| Formula | Symmetry | Theory | Formation enthalpy [eV atom⁻¹] |
|---|---|---|---|
| NaMoN2 | R3m | DFT-r2SCAN | -0.46 |